Simulation summary

formula; symmetry; method; remark; avg. NN distance at the Mn site (4 neighbors) [Å]
MgMnSe2; Cm; r2SCAN; not the ground state; 2.555